According to r²SCAN0, RbZnP (P4/nmm, #129) (in the KZnP lattice) has a calculated E$_g$ (direct) of 1.792 eV. At the vdW-DF3-opt2 level, LiAuS (Cmcm, #63) (remark: without LO-TO splitting) shows a highest Γ-point phonon frequency of 404 cm^-1.